Computed values

adsorbate-free Cu(111), surface Cu atom (bonded to 9 Cu, and to Mo of the adsorbate; 0.2 Å below the adsorbate-free surface's top heavy atom) beside the adsorbed product of the step MoCl4* → MoCl3* + Cl* (earlier: MoCl5 dissociates at its bond to Cl), coverage 1.14 per nm²; RPBE ΔSCF on r2SCAN+rVV10 geometries (remark: its lab check passed, but had no case like this; the product may have lower forms); Cu 2p3/2 core-level binding energy (CLBE, Fermi-level reference, aligned to one measured peak) 933.01 eV; Cu 2p3/2 core-level shift with respect to the substrate line 0.20 eV
zinc blende Ge₀.₅Si₀.₅ (space group F4̄3m), Ge-site Cr (Cr_{Ge}), ordered model, charge -1, 3 unpaired electrons, no free-carrier scattering, 1e20 defects/cm³; PBEsol (partly with r2SCAN force constants) + T-matrix and Boltzmann transport (remark: the same calculation in r2SCAN missed its lab check on dopants that give free carriers; leaves out scattering by the defect's spin or reorientation; rough, as its electronic state depends on the k-points; the real, disordered material conducts heat much less well); avg. phonon-defect scattering rate (ΔM only, f = 0.5 THz) 0.00096 ns⁻¹; avg. phonon-defect scattering rate (ΔM only, f = 1 THz) 0.016 ns⁻¹; avg. phonon-defect scattering rate (ΔM only, f = 1.5 THz) 0.097 ns⁻¹; avg. phonon-defect scattering rate (ΔM only, f = 2 THz) 0.48 ns⁻¹; avg. phonon-defect scattering rate (ΔM only, f = 3 THz) 7.0 ns⁻¹; avg. phonon-defect scattering rate (ΔM only, f = 4 THz) 12 ns⁻¹
magnesium aluminate spinel (space group Fd3̄m), Al-site Sb (Sb_{Al}); r²SCAN; net atomic charge of Sb from Bader analysis, defect charge state +2 3.10 e; net atomic charge of Sb from Bader analysis, defect charge state 0 1.93 e; net atomic charge of Sb from Bader analysis, defect charge state -2 0.61 e; net atomic charge of Sb from Bader analysis, defect charge state -3 -0.02 e; net atomic charge of Sb from Bader analysis, defect charge state -4 -0.70 e
amorphous In-Ga-Zn-O (In:Ga:Zn = 2:3:1), O atom (of a hydroxyl; neighbours Ga at 2.05 Å (which has 6 O), Ga at 2.12 Å (5 O), In at 2.25 Å (5 O); H at 0.972 Å; 0.97 Å from the defect) at an O vacancy holding two H (charge +2; as one H on metal and a hydroxyl; the missing O was bonded to 2 In and 2 Ga; nearest metals Ga at 1.9 Å, Ga at 2.4 Å, In at 2.5 Å, In at 3.0 Å and In at 3.4 Å); r2SCAN ΔSCF (remark: a learned potential made the glass; without the cell's charged background, about 0.2 eV higher per unit of positive charge); O 1s core-level shift (CLS) from the mean O binding energy in the pristine film 1.47 eV
pre-reaction complex of the gas-phase silylation IrCl₃ + SiH₂Cl₂ → Ir(SiHCl₂)Cl₂ + HCl, triplet; r2SCAN-D4//ωB97X-D3(BJ) (remark: not checked against measurements; strong spin-orbit coupling is left out); enthalpy at 298 K with respect to the infinitely separated reactants -128.2 kJ/mol
aluminum nitride (AlN), Al-site Mo (Mo_{Al}), net spin 2 μB at charge +1 and 1 μB at charge 0; r²SCAN (remark: the spin is unsure; from an extrapolated curve; such barriers missed their lab check, and real ones can be far lower); classical e⁻ capture barrier (CCD curve crossing, q_initial = +1) 0.30 eV
non-crystalline In-Ga oxide of metal composition In:Ga = 1:5, O atom (neighbours Ga at 1.84 Å (which has 4 O), Ga at 1.90 Å (5 O), In at 2.15 Å (5 O)), defect-free, quenched sample 8, 1 eV broadening, energy scale calibrated to ZnO's measured peak; LAK with a full core hole on r2SCAN geometries (remark: not checked against measurements; a learned potential made the glass); absolute height of the 1st of 4 peaks in the oxygen K-edge absorption spectrum 1.09 Mb; σ_abs at O K-edge peak 2 of 4 0.64 Mb; O K-edge absorption cross section at the 3rd of 4 peaks 0.79 Mb; photoabsorption cross-section σ at O K-edge peak 4 of 4 0.52 Mb
hydroxylated wurtzite ZnO(0001), with 5.6 bridging OH per nm², C atom (in C2H7O3Sn; bonded to 3 H and O; one of 2 alike) of the adsorbed product of the step O-Sn(OMe)3* + H2O → O-Sn(OH)(OMe)2* + MeOH (earlier: Sn(OMe)4 monomer binds at O-H and loses OMe as MeOH), coverage 0.92 per nm²; r2SCAN+rVV10 (remark: the slab has an unscreened polarization field; the product may have lower forms); bonded C–H distance 1.10 angstrom; bonded C–O distance 1.40 angstrom; vertical offset Δz from the highest non-H atom of the pre-adsorption surface 2.0 angstrom